DFT results

formula  symmetry  functional  calculated band gap [eV]
Ca2AgAlS4  I-42m  HSE06 hybrid DFT  3.00